First-principles data

C-type O3Y2, V_Y defect, lowest-energy configuration for each charge state; hybrid DFT (HSE06) (remark: its two charges lie on unlike sites or axes; not checked against measurements); transition level ε(3-/0) measured from the VBM 1.81 eV; linear pressure coefficient of ε(0/-3) − E_VBM 19 meV/GPa; pressure coefficient of the depth of the (0/-3) charge transition level below the conduction band edge 10 meV/GPa
CuAl2 (space group I4/mcm), Li on Al's site; DFT (r2SCAN); partial charge on lithium from Bader analysis 0.85 e; local magnetic moment on Li 0.0 μ_B; relaxation volume 0.3 Å3; shortest lithium-copper distance 2.61 Å; shortest lithium-aluminum distance 2.83 Å